Calculated properties

rhombohedral AlF3, Cr_Al defect
functional: DD-RSH-CAM
dNN(Cr–F) at q = +3: 1.67 Å
distance of the Cr atom from the lattice site, charge +3: 0.01 Å
dNN(Cr–F) at q = +1: 1.78 Å
distance of the Cr atom from the lattice site, charge +1: 0.00 Å
dNN(Cr–F) at q = 0: 1.86 Å
distance of the Cr atom from the lattice site, charge 0: 0.00 Å